Compound  Symmetry  Theory  Width of the energy window where the principal components of Re ε differ in sign [eV]  Chroma C*  CIELAB L*  a* value  CIE 1976 colour parameter b*  Smallest principal plasma frequency ħω_p [eV]
orthorhombic Sc5Re2C7  Cmmm  r2SCAN  0.06  2  71  2  -1  1.15
cubic Ho4GaSe3  Pm-3m  r2SCAN+rVV10  0.00  10  66  9  4  3.51
Fe3Pb  Pmmn  r2SCAN  0.00  2  80  -1  2  4.25
orthorhombic CaGe  Cmcm  r2SCAN  0.01  7  71  -7  -2  2.08
tetragonal HfGeTe  P4/nmm  r2SCAN  0.50  3  73  -1  -3  1.11
orthorhombic Ba3CuZn3  Imm2  r2SCAN  0.00  17  84.7  -2  17  2.53
cubic TiTa2Mo  F-43m  r2SCAN  0.00  5  73.4  3  -4  7.64
orthorhombic RuNbO4  Cmmm  r2SCAN  0.00  5  57  -1  5  2.37
cubic YZr2Sn  Fm-3m  r2SCAN  0.00  7  75.8  3  6  3.31
Nb2GaC MAX phase  P63/mmc  r2SCAN  0.00  1  74.7  -1  -1  2.99
trigonal Zr2TiC3  P-3m1  r2SCAN  0.00  4  72.2  1  3  3.41
tetragonal Ti4CoAg  P4/mmm  r2SCAN  0.00  3  81.6  -1  2  2.60
Hf3Cu4Si4  Immm  r2SCAN  0.00  3  75.7  -1  -3  3.29
rhombohedral nickel carbide  -  r2SCAN  0.00  6  75  3  6  3.43
orthorhombic Ca2Ni2Cu  Immm  r2SCAN  0.00  1  76  1  -1  3.41
tetragonal Pt7InSb2  I4/mmm  r2SCAN+rVV10  0.00  5  83  1  5  4.79